First-principles data

At the TPSS level, the point defect Va_Se^0 (site 3 of 3) in Mo4 S1 Se3 Te4 (space group No. 6) (24-site supercell) (remark: doubtful) shows a net spin magnetic moment per cell of 0.125 μB and a largest single-site spin moment (m_max) of 0.066 μB.

At the DFT-LDA level, the point defect Va_Se^0 (site 2 of 2) in Mo2 S1 Se2 Te1 (space group No. 156) (24-site supercell) (remark: doubtful) shows a net spin magnetic moment per cell of 0.011 μB.

According to SCAN, Mg8 N1 O7 (space group No. 123) (widely separated impurity pair) has a net spin magnetic moment per cell of 2 μB and a largest single-site spin moment (m_max) of 0.529 μB.

At the rev-vdW-DF2 level, Te substituting for I in demicheleite-(I) (BiSI) (space group Pnma) (1 in 8) shows a net spin magnetic moment per cell of 0.998 μB and a largest single-site spin moment (m_max) of 0.364 μB.

At the r²SCAN+D3(BJ) level, Sb substituting for Mo (site 2 of 2) in WMoS2Se2 (space group Pm) (1 in 4) (remark: doubtful) shows a net spin magnetic moment per cell of 1 μB.

At the GGA-PBEsol level, the point defect N_O in t-HfO2 (25% N doping, -2% biaxial strain in the (001) plane) (remark: doubtful: the moment doesn't fit the electron count, so bands are partly filled on this k-mesh) shows a net spin magnetic moment per cell of 0.649 μB and a largest single-site spin moment (m_max) of 0.291 μB.

According to vdW-DF-cx, the point defect Bi_Te (next to 3 W) in Mo1 Se2 Te2 W1 (space group No. 156) (1 out of 8) (remark: doubtful) has a net spin magnetic moment per cell of 0.146 μB and a largest single-site spin moment (m_max) of 0.023 μB.

At the GGA-PBE level, the point defect S_I (8-fold site) in I2 Li4 Pb1 Se2 (space group No. 123) (1 out of 8) (remark: doubtful) shows a net spin magnetic moment per cell of 0.973 μB.

At the GGA-PBEsol level, Tl substituting for Hg (next to 4 Se) in Hg2Zn4Se5Te (space group P3m1) (25% Tl) (remark: doubtful: the moment doesn't fit the electron count, so bands are partly filled on this k-mesh) shows a net spin magnetic moment per cell of 0.616 μB and a largest single-site spin moment (m_max) of 0.145 μB.

At the GGA-PBE level, the point defect Ag_Zn (site 1 of 2) in zinc hafnium tin oxide (Zn2HfSnO6) (space group No. 146) (25% Ag doping) shows a net spin magnetic moment per cell of 1 μB and a largest single-site spin moment (m_max) of 0.350 μB.

At the PBE+D4 level, the point defect Sb_Mg in Mg1 O3 Si1 (space group No. 12) (25% Sb doping) shows a net spin magnetic moment per cell of 1 μB and a largest single-site spin moment (m_max) of 0.888 μB.

At the GGA-PBE level, the point defect Ag_Ge in Ge1 Hf1 O4 (space group No. 65) (1 out of 4) (remark: doubtful) shows a net spin magnetic moment per cell of 1.031 μB.